{"formula": "ZrTiAu", "sg": "I4mm", "xc": "PBEsol", "mean Fermi velocity ⟨v_F⟩ [10⁵ m/s]": 3.256, "modulus of rigidity (Hill average) [GPa]": 51.60, "E_Hill [GPa]": 137.7, "C11 [GPa]": 199.9, "C12 [GPa]": 92.70, "C13 [GPa]": 121.0}
{"formula": "NbRuMo₂", "sg": "F4̄3m", "xc": "LDA (VWN)", "remark": "doubtful", "mean Fermi velocity ⟨v_F⟩ [10⁵ m/s]": 3.223}
{"formula": "Nb3In", "sg": "P4/mmm", "xc": "HSE06", "remark": "doubtful", "mean Fermi velocity ⟨v_F⟩ [10⁵ m/s]": 3.688}
{"formula": "AuSn₂In", "sg": "I4̄m2", "case": "lattice parameters set to AuAg₂In values", "xc": "LAK", "remark": "doubtful", "mean Fermi velocity ⟨v_F⟩ [10⁵ m/s]": 13.06}
{"formula": "ZrInSi₂", "sg": "P4/mmm", "xc": "r²SCAN", "remark": "doubtful", "mean Fermi velocity ⟨v_F⟩ [10⁵ m/s]": 6.601}
{"formula": "Ag₂ScGe", "sg": "P4/mmm", "xc": "LDA", "remark": "doubtful", "mean Fermi velocity ⟨v_F⟩ [10⁵ m/s]": 4.996}
{"formula": "MgZr₃", "sg": "I4/mmm", "case": "(001) biaxial strain, ε = +0.75%", "xc": "LDA", "mean Fermi velocity ⟨v_F⟩ [10⁵ m/s]": 2.464}
{"formula": "TaZnSi2", "sg": "P4/mmm", "case": "on the lattice of TaZnAl2", "xc": "rev-vdW-DF2", "remark": "doubtful", "mean Fermi velocity ⟨v_F⟩ [10⁵ m/s]": 5.193}
{"formula": "La₂CdSi", "sg": "Pmmm", "xc": "WC", "remark": "doubtful", "mean Fermi velocity ⟨v_F⟩ [10⁵ m/s]": 2.637}
{"formula": "La₂YGa", "sg": "P4/mmm", "xc": "WC", "mean Fermi velocity ⟨v_F⟩ [10⁵ m/s]": 2.899}
{"formula": "1T-CoTe₂", "xc": "r²SCAN", "remark": "doubtful", "mean Fermi velocity ⟨v_F⟩ [10⁵ m/s]": 5.925}
{"formula": "La₂Au", "sg": "P3̄m1", "xc": "r²SCAN", "remark": "doubtful", "mean Fermi velocity ⟨v_F⟩ [10⁵ m/s]": 3.065}